DFT results

## orthorhombic Mn5SiO12 [Cmmm]
r2SCAN+U results
turn angle per unit length of the magnetic spiral: 288 ° per nm
spin-spiral period: 12 Å
departure from collinearity between the closest mutually rotated neighbouring moments in the spiral: 73 deg

## CuMgO2 [C2/m]
r2SCAN+U results
remark: with a gain too small to trust
turn angle per unit length of the magnetic spiral: 307 ° per nm
spin-spiral period: 12 Å
departure from collinearity between the closest mutually rotated neighbouring moments in the spiral: 82 deg

## rhombohedral K2BaGd2O5 [R3m]
r²SCAN results
remark: with a gain too small to trust
turn angle per unit length of the magnetic spiral: 336 ° per nm
spin-spiral period: 11 Å
departure from collinearity between the closest mutually rotated neighbouring moments in the spiral: 60 deg

## trigonal Ge2TcO6 [P-31m]
r²SCAN results
remark: with a gain too small to trust
turn angle per unit length of the magnetic spiral: 607 ° per nm
spin-spiral period: 6 Å
departure from collinearity between the closest mutually rotated neighbouring moments in the spiral: 27 deg

## triclinic TiTaO4 [P-1]
r2SCAN+U results
turn angle per unit length of the magnetic spiral: 297 ° per nm
spin-spiral period: 12 Å

## trigonal Cu3FeGaRh3O9 [P3m1]
r2SCAN+U results
remark: with a gain too small to trust
turn angle per unit length of the magnetic spiral: 771 ° per nm

## hexagonal FeSc2Al2O6N [P63mc]
r2SCAN+U results
turn angle per unit length of the magnetic spiral: 745 ° per nm
spin-spiral period: 5 Å
departure from collinearity between the closest mutually rotated neighbouring moments in the spiral: 60 deg

## monoclinic Mg2VO3 [C2/m]
r2SCAN+U results
turn angle per unit length of the magnetic spiral: 503 ° per nm
spin-spiral period: 7 Å
departure from collinearity between the closest mutually rotated neighbouring moments in the spiral: 75 deg

## orthorhombic BaCu2O3 [Pnma]
r2SCAN+U results
remark: with a gain too small to trust
turn angle per unit length of the magnetic spiral: 287 ° per nm
spin-spiral period: 13 Å
departure from collinearity between the closest mutually rotated neighbouring moments in the spiral: 82 deg

## monoclinic ZnCo2MnO4 [Pm]
r2SCAN+U results
turn angle per unit length of the magnetic spiral: 271 ° per nm
spin-spiral period: 13 Å
departure from collinearity between the closest mutually rotated neighbouring moments in the spiral: 89 deg

## hexagonal Fe3Sc5O12 [P-6m2]
r²SCAN results
turn angle per unit length of the magnetic spiral: 720 ° per nm
spin-spiral period: 5 Å
departure from collinearity between the closest mutually rotated neighbouring moments in the spiral: 60 deg

## tetragonal Fe2Ru3Ga [P4/mmm]
r²SCAN results
turn angle per unit length of the magnetic spiral: 317 ° per nm
spin-spiral period: 11 Å
departure from collinearity between the closest mutually rotated neighbouring moments in the spiral: 67 deg